Bi7Sb [R3m] was studied in DFT (r2SCAN), where its mixing energy relative to Bi and Sb in the R-3m structure equals -0.364 meV/atom.